Simulation summary

| formula | method | remark | upper bound on log₁₀(k_∞/k_coll) at 100 °C | upper bound on log₁₀(k_∞/k_coll) at 200 °C | upper bound on log₁₀(k_∞/k_coll) at 300 °C | upper bound on log₁₀(k_∞/k_coll) at 400 °C |
|---|---|---|---|---|---|---|
| the gas-phase ligand exchange Hf(CH3)2Cl2 + Al(CH3)3 → Hf(CH3)3Cl + Al(CH3)2Cl | collision-limit rate theory on ωB97M-V//ωB97X-D3(BJ) | not checked against measurements; no saddle was found, and the real rate may be far lower; a second search found a slower path, over a saddle | -3.9 | -2.9 | -2.2 | -1.8 |